{"formula": "non-crystalline In–Ga–Zn oxide with [In]:[Ga]:[Zn] = 4:2:3", "case": "O atom (bonded to 2 In, 1 Ga and 1 Zn; to 1 In, 1 Ga and 1 Zn without the defect; 2.44 Å from the defect) at interstitial H (charge -1; as H on metal; nearest metals In at 1.9 Å, Ga at 2.0 Å, Ga at 2.1 Å, Ga at 2.8 Å and Zn at 3.4 Å)", "xc": "HSE06 on r2SCAN geometries", "remark": "such values missed their lab check; a learned potential made the glass; usually not the lowest form at this charge", "¹⁷O QCC (C_Q) [MHz]": 2.47}
{"formula": "amorphous InGaZnO4", "case": "O atom (of a hydroxyl; neighbours Zn at 1.91 Å (which has 4 O), Ga at 2.13 Å (5 O), In at 2.31 Å (6 O); H at 0.979 Å; 0.98 Å from the defect) at interstitial H (charge +1; as a hydroxyl; nearest metals Zn at 2.2 Å, In at 2.5 Å, In at 2.6 Å, Ga at 2.6 Å and In at 2.7 Å)", "xc": "LAK on r2SCAN geometries", "remark": "such values missed their lab check; a learned potential made the glass", "¹⁷O QCC (C_Q) [MHz]": -6.14, "η (EFG)": 0.59}
{"formula": "amorphous Ga-Zn oxide (Ga:Zn = 1:2)", "case": "O atom (bonded to 2 Ga and 1 Zn; 2.55 Å from the defect) at interstitial H (charge -1; as H on metal; nearest metals Ga at 1.6 Å, Zn at 1.8 Å, Zn at 2.8 Å, Ga at 2.9 Å and Ga at 2.9 Å)", "xc": "LAK on r2SCAN geometries", "remark": "such values missed their lab check; a learned potential made the glass; usually not the lowest form at this charge", "¹⁷O QCC (C_Q) [MHz]": -4.71}
{"formula": "a-In-Zn-O (cation ratio In:Zn = 1:1)", "case": "O atom (bonded to 1 In and 3 Zn; 3.09 Å from the defect) at an O vacancy holding one H (charge +1; as H on metal; the missing O was bonded to 4 In; nearest metals In at 2.1 Å, In at 2.2 Å, In at 2.8 Å, Zn at 3.2 Å and In at 3.2 Å)", "xc": "HSE06 on r2SCAN geometries", "remark": "such values missed their lab check; a learned potential made the glass; includes a lasting rearrangement of the glass", "¹⁷O QCC (C_Q) [MHz]": 4.06}
{"formula": "non-crystalline In–Ga–Zn oxide with [In]:[Ga]:[Zn] = 5:1:3", "case": "O atom (bonded to 2 In and 2 Zn; 3.02 Å from the defect) at interstitial H (charge -1; as a hydroxyl; nearest metals Zn at 2.4 Å, In at 2.5 Å, In at 2.6 Å, In at 2.9 Å and In at 3.1 Å)", "xc": "HSE06 on r2SCAN geometries", "remark": "such values missed their lab check; a learned potential made the glass; it may ionize in a larger cell; metals trap two of the electrons, and in HSE06 such forms are almost never as stable as charge +1; includes a lasting rearrangement of the glass", "¹⁷O QCC (C_Q) [MHz]": 4.04}
{"formula": "amorphous In-Ga-Zn oxide (In:Ga:Zn = 4:1:1)", "case": "O atom (bonded to 2 In and 1 Ga; 3.75 Å from the defect) at interstitial H (charge +1; as a hydroxyl; nearest metals In at 2.6 Å, Zn at 2.6 Å, In at 2.7 Å, In at 2.8 Å and Ga at 3.2 Å)", "xc": "LAK on r2SCAN geometries", "remark": "such values missed their lab check; a learned potential made the glass", "¹⁷O QCC (C_Q) [MHz]": 5.57}
{"formula": "amorphous In-Ga-Zn oxide (In:Ga:Zn = 1:1:2)", "case": "O atom (bonded to 3 Ga at 1.85 to 2.00 Å), defect-free, quenched sample 3", "xc": "LAK on r2SCAN geometries", "remark": "such values missed their lab check; a learned potential made the glass", "¹⁷O QCC (C_Q) [MHz]": 5.12}
{"formula": "amorphous In-Ga-Zn oxide (In:Ga:Zn = 2:1:1)", "case": "O atom (bonded to 2 In, 1 Ga and 1 Zn; to 1 In, 1 Ga and 1 Zn without the defect; 2.58 Å from the defect) at an O vacancy holding one H (charge -1; as H on metal; the missing O was bonded to 1 In and 2 Ga; nearest metals Ga at 1.9 Å, In at 2.0 Å, Ga at 2.7 Å, Zn at 3.1 Å and Zn at 3.3 Å)", "xc": "HSE06 on r2SCAN geometries", "remark": "such values missed their lab check; a learned potential made the glass; it may ionize in a larger cell; metals trap two of the electrons, and in HSE06 such forms are almost never as stable as charge +1", "¹⁷O QCC (C_Q) [MHz]": 2.51}
{"formula": "non-crystalline In–Ga–Zn oxide with [In]:[Ga]:[Zn] = 1:3:2", "case": "O atom (bonded to 1 In, 1 Ga and 1 Zn; 3.62 Å from the defect) at an O vacancy holding one H (charge -1; as H on metal; the missing O was bonded to 3 Ga and 1 Zn; nearest metals Ga at 2.0 Å, Ga at 2.2 Å, Ga at 2.4 Å, Zn at 2.4 Å and Ga at 3.0 Å)", "xc": "HSE06 on r2SCAN geometries", "remark": "such values missed their lab check; a learned potential made the glass; it may ionize in a larger cell; metals trap two of the electrons, and in HSE06 such forms are almost never as stable as charge +1; includes a lasting rearrangement of the glass", "¹⁷O QCC (C_Q) [MHz]": 5.28}
{"formula": "non-crystalline In–Ga–Zn oxide with [In]:[Ga]:[Zn] = 1:4:1", "case": "O atom (bonded to 3 Ga; 2.96 Å from the defect) at an O vacancy (charge 0; the missing O was bonded to 1 In and 2 Ga; nearest metals Ga at 1.3 Å, Ga at 1.6 Å, In at 2.2 Å, In at 3.4 Å and Ga at 3.4 Å)", "xc": "r²SCAN", "remark": "such values missed their lab check; a learned potential made the glass", "¹⁷O QCC (C_Q) [MHz]": 5.97, "η (EFG)": 0.28}
{"formula": "a-In-Ga-O (cation ratio In:Ga = 3:1)", "case": "O atom (bonded to 4 In at 2.08 to 2.42 Å), defect-free, quenched sample 3", "xc": "r²SCAN", "remark": "such values missed their lab check; a learned potential made the glass", "¹⁷O QCC (C_Q) [MHz]": -3.23, "η (EFG)": 0.35}
{"formula": "non-crystalline In–Ga–Zn oxide with [In]:[Ga]:[Zn] = 2:1:3", "case": "O atom (bonded to 1 In and 3 Zn; 3.16 Å from the defect) at an O vacancy (charge +2; the missing O was bonded to 1 In, 1 Ga and 2 Zn; nearest metals Zn at 1.8 Å, In at 2.1 Å, Zn at 2.5 Å, Ga at 2.7 Å and Zn at 3.1 Å)", "xc": "LAK on r2SCAN geometries", "remark": "such values missed their lab check; a learned potential made the glass; includes a lasting rearrangement of the glass", "¹⁷O QCC (C_Q) [MHz]": 2.77}
{"formula": "a-In-Zn-O (cation ratio In:Zn = 2:1)", "case": "O atom (bonded to 2 In and 2 Zn; 3.67 Å from the defect) at interstitial H (charge -1; as H on metal; nearest metals Zn at 1.6 Å, In at 2.1 Å, In at 3.1 Å, In at 3.6 Å and Zn at 3.6 Å)", "xc": "HSE06 on r2SCAN geometries", "remark": "such values missed their lab check; a learned potential made the glass; usually not the lowest form at this charge", "¹⁷O QCC (C_Q) [MHz]": 2.86}
{"formula": "a-In-Zn-O (cation ratio In:Zn = 1:3)", "case": "O atom (bonded to 2 In and 2 Zn; 3.51 Å from the defect) at interstitial H (charge -1; as a hydroxyl; nearest metals Zn at 2.3 Å, Zn at 2.4 Å, Zn at 2.5 Å, Zn at 2.7 Å and Zn at 2.9 Å)", "xc": "HSE06 on r2SCAN geometries", "remark": "such values missed their lab check; a learned potential made the glass; it may ionize in a larger cell; metals trap two of the electrons, and in HSE06 such forms are almost never as stable as charge +1; includes a lasting rearrangement of the glass", "¹⁷O QCC (C_Q) [MHz]": 1.79}
{"formula": "amorphous In-Ga-Zn oxide (In:Ga:Zn = 3:2:1)", "case": "O atom (bonded to 3 In and 1 Ga at 1.87 to 2.27 Å), defect-free, quenched sample 1", "xc": "r²SCAN", "remark": "such values missed their lab check; a learned potential made the glass; the sign means little, as η is near 1", "¹⁷O QCC (C_Q) [MHz]": -3.31, "η (EFG)": 0.97}
{"formula": "non-crystalline In–Ga–Zn oxide with [In]:[Ga]:[Zn] = 1:3:6", "case": "O atom (bonded to 1 Ga and 2 Zn; 2.85 Å from the defect) at an O vacancy holding one H (charge -1; as H on metal; the missing O was bonded to 1 Ga and 2 Zn; nearest metals Ga at 1.5 Å, Zn at 1.7 Å, Zn at 1.8 Å, Zn at 2.7 Å and Ga at 3.3 Å)", "xc": "r²SCAN", "remark": "such values missed their lab check; a learned potential made the glass; metals trap two of the electrons, and in HSE06 such forms are almost never as stable as charge +1", "¹⁷O QCC (C_Q) [MHz]": 4.20, "η (EFG)": 0.46}
{"formula": "amorphous In-Ga-Zn oxide (In:Ga:Zn = 3:1:1)", "case": "O atom (bonded to 3 In and 1 Zn; 3.76 Å from the defect) at interstitial H (charge +1; as a hydroxyl; nearest metals Zn at 2.5 Å, In at 2.7 Å, Zn at 2.7 Å, In at 2.8 Å and Zn at 2.8 Å)", "xc": "r²SCAN", "remark": "such values missed their lab check; a learned potential made the glass; the sign means little, as η is near 1", "¹⁷O QCC (C_Q) [MHz]": -2.55, "η (EFG)": 0.96}
{"formula": "amorphous In-Ga-Zn oxide (In:Ga:Zn = 10:1:1)", "case": "O atom (bonded to 3 In and 1 Zn; 3.52 Å from the defect) at an O vacancy (charge +2; the missing O was bonded to 3 In and 1 Zn; nearest metals Zn at 2.1 Å, In at 2.2 Å, In at 2.3 Å, In at 2.3 Å and Ga at 3.4 Å)", "xc": "HSE06 on r2SCAN geometries", "remark": "such values missed their lab check; a learned potential made the glass", "¹⁷O QCC (C_Q) [MHz]": 3.40}
{"formula": "non-crystalline In–Ga–Zn oxide with [In]:[Ga]:[Zn] = 2:2:1", "case": "O atom (bonded to 1 In and 2 Ga; 2.03 Å from the defect) at interstitial H (charge -1; as a hydroxyl; nearest metals Ga at 2.3 Å, In at 2.7 Å, Ga at 2.9 Å, In at 2.9 Å and Ga at 2.9 Å)", "xc": "HSE06 on r2SCAN geometries", "remark": "such values missed their lab check; a learned potential made the glass; metals trap two of the electrons, and in HSE06 such forms are almost never as stable as charge +1", "¹⁷O QCC (C_Q) [MHz]": -3.34}
{"formula": "amorphous In-Ga-Zn oxide (In:Ga:Zn = 3:1:2)", "case": "O atom (bonded to 1 In, 1 Ga and 1 Zn at 1.86 to 2.16 Å), defect-free, quenched sample 3", "xc": "LAK on r2SCAN geometries", "remark": "such values missed their lab check; a learned potential made the glass", "¹⁷O QCC (C_Q) [MHz]": 2.56}
{"formula": "amorphous Ga-Zn oxide (Ga:Zn = 5:1)", "case": "O atom (bonded to 3 Ga; 2.65 Å from the defect) at an O vacancy (charge +2; the missing O was bonded to 3 Ga and 1 Zn; nearest metals Ga at 1.9 Å, Zn at 2.4 Å, Ga at 2.4 Å, Ga at 2.5 Å and Ga at 3.2 Å)", "xc": "LAK on r2SCAN geometries", "remark": "such values missed their lab check; a learned potential made the glass", "¹⁷O QCC (C_Q) [MHz]": 5.79}
{"formula": "non-crystalline In–Ga–Zn oxide with [In]:[Ga]:[Zn] = 1:1:4", "case": "O atom (bonded to 1 Ga and 2 Zn; to 1 In, 1 Ga and 2 Zn without the defect; 2.81 Å from the defect) at interstitial H (charge -1; as a hydroxyl; nearest metals In at 2.4 Å, Zn at 2.5 Å, In at 2.6 Å, Zn at 2.6 Å and Ga at 3.5 Å)", "xc": "LAK on r2SCAN geometries", "remark": "such values missed their lab check; a learned potential made the glass; it may ionize in a larger cell; metals trap two of the electrons, and in HSE06 such forms are almost never as stable as charge +1", "¹⁷O QCC (C_Q) [MHz]": 4.50}
{"formula": "a-In-Ga-O (cation ratio In:Ga = 2:1)", "case": "O atom (bonded to 2 In and 1 Ga; 1.62 Å from the defect) at interstitial H (charge -1; as a hydroxyl; nearest metals In at 2.4 Å, In at 2.6 Å, In at 2.7 Å, In at 2.8 Å and Ga at 3.1 Å)", "xc": "HSE06 on r2SCAN geometries", "remark": "such values missed their lab check; a learned potential made the glass; metals trap two of the electrons, and in HSE06 such forms are almost never as stable as charge +1", "¹⁷O QCC (C_Q) [MHz]": -3.09}
{"formula": "amorphous In-Zn oxide (In:Zn = 5:1)", "case": "O atom (bonded to 3 In and 1 Zn; 3.60 Å from the defect) at interstitial H (charge +1; as a hydroxyl; nearest metals Zn at 2.6 Å, In at 2.7 Å, Zn at 2.8 Å, In at 2.9 Å and In at 3.2 Å)", "xc": "r²SCAN", "remark": "such values missed their lab check; a learned potential made the glass", "¹⁷O QCC (C_Q) [MHz]": 3.35, "η (EFG)": 0.57}